formula, system, theory, remark, result
a-InGaZnO₄ model prepared by cooling at 3 K/ps, "O atom (bonded to 1 In and 2 Ga; 3.08 Å from the defect) at an O vacancy holding one H (charge -1; as H on metal; the missing O was bonded to 3 In; nearest metals In at 1.6 Å, In at 2.1 Å, In at 2.2 Å, Ga at 2.9 Å and Ga at 3.5 Å)", r²SCAN, "such values missed their lab check; a learned potential made the glass; metals trap two of the electrons, and in HSE06 such forms are almost never as stable as charge +1", ¹⁷O quadrupolar coupling constant C_Q 2.30 MHz; η (EFG) 0.12
non-crystalline In–Ga–Zn oxide with [In]:[Ga]:[Zn] = 2:1:1, "O atom (bonded to 2 In and 1 Ga; to 2 In, 1 Ga and 1 Zn without the defect; 2.41 Å from the defect) at an O vacancy (charge +2; the missing O was bonded to 1 In, 2 Ga and 1 Zn; nearest metals Ga at 2.1 Å, Ga at 2.2 Å, In at 2.7 Å, Ga at 3.0 Å and Zn at 3.1 Å)", HSE06 on r²SCAN geometries, such values missed their lab check; a learned potential made the glass; includes a lasting rearrangement of the glass, ¹⁷O quadrupolar coupling constant C_Q 5.50 MHz
non-crystalline In–Ga–Zn oxide with [In]:[Ga]:[Zn] = 3:1:2, "O atom (bonded to 1 In and 3 Zn at 1.93 to 2.13 Å), defect-free, quenched sample 7", r²SCAN, such values missed their lab check; a learned potential made the glass, ¹⁷O quadrupolar coupling constant C_Q 1.98 MHz; η (EFG) 0.13